DFT results

crystal, system, method, remark, result
α-cristobalite SiO2(101) with 4.9 single silanols per nm², "Sn atom (in C6H17N3Sn; bonded to 3 N, and to O of the surface) of the adsorbed product of the step O-Sn(NMe2)3* + H → O-Sn(NMe2)2(NMeCH2)* + H2 (earlier: Sn(NMe2)4 binds at O-H and loses NMe2 as HNMe2), coverage 0.61 per nm²", PBEsol ΔSCF on r2SCAN+rVV10 geometries, "not checked against measurements; the product may have lower forms; less sure, as electrons probably drifted into a level that the hole pulls down", core-level Sn 3d5/2 binding-energy shift (relative to Sn bonded to 4 N in gaseous Sn(NMe2)4) 1.12 eV
low-density amorphous InGaZnO4 (4.75 g/cm³), "O atom (bonded to 3 In; 3.05 Å from the defect) at an O vacancy (charge 0; the missing O was bonded to 3 In; nearest metals In at 1.9 Å, In at 2.0 Å, In at 3.0 Å, Zn at 3.3 Å and In at 3.6 Å)", HSE06 on r2SCAN geometries, such values missed their lab check; a learned potential made the glass, ¹⁷O C_Q 4.45 MHz